DFT results

| Crystal | Space group | Case | Method | Result |
|---|---|---|---|---|
| Ca2MnN3 | #71 | - | r2SCAN+rVV10 | density 3.73 g/cm3; E_hull (compound itself excluded from the hull) 349 meV atom⁻¹; atomisation energy per atom 4.41 eV atom⁻¹; D(EF) 0.41 per eV per atom |
| K3AuSi4 | #59 | - | GGA-PBE | volume per atom 29.9 Å^3/atom |
| Cs4Sr(O2)3 | P-6m2 | - | r²SCAN | calculated Eg 1.10 eV |
| BaHfF6 | #163 | - | HSE06 | net magnetization 0.00 Bohr magnetons per atom |
| Sc2InCl4F3 | #10 | - | r2SCAN+rVV10 | net magnetization 0.00 Bohr magnetons per atom |
| Li2BaBeAs2 | #12 | - | r²SCAN | net magnetization 0.00 Bohr magnetons per atom |
| LiYbBi | Pnma | - | r2SCAN+rVV10 | calculated Eg 0.00 eV |
| Mn5O8 | #148 | double counting: following, kelvin: 600 | PBEsol+DMFT at 600 K | relative spectral weight of the magnetic ions at the poorer edge of that gap 59 % |
| Sc3CoAl3Si2 | P-62m | - | r²SCAN | density 3.72 g/cm3; E_hull (compound itself excluded from the hull) -48 meV atom⁻¹; atomisation energy per atom 4.84 eV atom⁻¹; D(EF) 0.30 per eV per atom |
| double perovskite Sr2MgMoO6 | #87 | - | r2SCAN+rVV10 | enthalpy of formation -2.96 eV atom⁻¹ |
| Ag2BiTeI3 | #8 | - | r2SCAN+rVV10 | enthalpy of formation -0.28 eV atom⁻¹ |
| GdPdZnGa3 | #63 | - | r2SCAN+rVV10 | density 8.43 g/cm3; E_hull (compound itself excluded from the hull) 44 meV atom⁻¹; atomisation energy per atom 3.85 eV atom⁻¹; D(EF) 0.26 per eV per atom |